First-principles data

crystal & symmetry & system & functional & remark & result \\
\hline
Zr2P2ClBr & - & sheet, +2% biaxial strain in its plane & AM05 & doubtful & ionisation energy 4.26 eV \\
scandium aluminate & Cm & uniaxially strained by -1.6% along [100] & r2SCAN & doubtful & electron effective mass m* 1.69 m_e \\
tin germanide SnGe & F4̄3m & - & PBE & without LO-TO splitting & maximum zone-center phonon frequency (no LO-TO splitting) 218 cm⁻¹ \\
mercury zinc sulfide HgZnS₂ & R3m & in the HgZnSe₂ lattice & LDA & - & mean nearest-neighbour distance 2.459 Å; ⟨dNN⟩ (S site, 4-fold coordination) 2.529 Å \\